{"compound": "Mg at the coincidence interface of Rh(111) with Ta-terminated WC-type TaN(0001)", "system": "one solute atom per 1.00 nm², matched at 16:13 surface cells, rotated by 13.9°, TaN strained by 1.5% and 1.5%", "method": "r2SCAN", "remark": "this method missed its lab check; an idealized interface, with no sites tried inside the TaN; the host has moments that may be an artifact; the conductor would break within itself first", "Rice-Wang embrittlement energy per solute atom, signed negative for embrittlers and positive for cohesion enhancers, solute ending up on the TaN fracture surface [eV]": 0.16, "solute-induced change in the work of separation per unit area, with the solute left on the TaN fracture surface [J/m2]": 0.03}
{"compound": "N on O's site with added H near the interface of amorphous SiO2 on β-Ga2O3(-201)", "system": "3.1 Å into the β-Ga2O3 from interface 1", "method": "HISS", "remark": "one site in one model; the passivant doesn't stay bonded at the defect; the same calculation in HSE06 missed its lab check", "ε(+2/0) − E_VBM(β-Ga₂O₃) [eV]": 1.68}
{"compound": "polar orthorhombic (Pca21) ZrO2 with Ca on 6.25% of the cation sites and Mo on 6.25% of the cation sites", "system": "stress-free, one quasi-random Zr28Ca2Mo2O64 cell, lowest unconstrained path found for polarization reversal in 32 formula units", "method": "HSE06 on r2SCAN+rVV10 geometries", "remark": "not checked against measurements; the path passes a structure below both polar states; its saddle is one of uniform reversal", "polarization switching barrier [meV per formula unit]": 0.5}
{"compound": "gas-phase abstraction TiCpCl3 + GeH3 → TiCpCl2 + GeH3Cl", "method": "r2SCAN-D4//ωB97X-D3(BJ)", "remark": "the same calculation in ωB97M-V missed its lab check on transition metals' reaction enthalpies", "ΔH_rxn at 298 K [kJ mol⁻¹]": -29.3}